Simulation summary

Crystal; Space group; System; Functional; Remark; Result
SnTi2WS8; #12; -; PET-MAD-S 1.6 (machine-learned potential); without LO-TO splitting; highest zone-center phonon frequency 388 cm⁻¹
MoWSi4; #65; +3% biaxial strain in (100), no Poisson relaxation; LDA; doubtful; density of states within about 0.2 eV of the Fermi level 0.104 states/eV per atom
Mo2W2S3Te5; #6; uniaxially strained by +1.5% along [100], zero transverse strain; r2SCAN+D3(BJ); -; calculated band gap 0.6 eV
2H-SiC; P63mc; -1% uniaxial strain along [0001]; LDA; -; lowest optical phonon at the zone centre (negative if imaginary) 264.0 cm⁻¹
VTi2HfO8; #8; -; SevenNet-0+D3(BJ) (machine-learned potential); -; lowest optical phonon at the zone centre (negative if imaginary) 57.11 cm⁻¹
omega-Ta; P6/mmm; -; PBE; without LO-TO splitting; highest zone-center phonon frequency 147 cm⁻¹
Sb2FeGaO6; #146; -1.5% (0001) biaxial strain; SevenNet-0 (machine-learned potential); -; volume 13 Å³ per atom
W2Se3S; -; free-standing 2D crystal; r2SCAN+rVV10; doubtful; electron affinity 3.9 eV
Ge11C3; Cm; -; r2SCAN; -; volume 18 Å³ per atom
MoW3O12; #75; -; MACE-MPA-0 (machine-learned potential); without LO-TO splitting; highest zone-center phonon frequency 1022 cm⁻¹
HgMg3O4; #65; -; LDA; doubtful; hole mass (harmonic mean over directions) 1.124 m_e
InTe; -; sheet; r2SCAN; -; lowest optical phonon at the zone centre (negative if imaginary) 31.50 cm⁻¹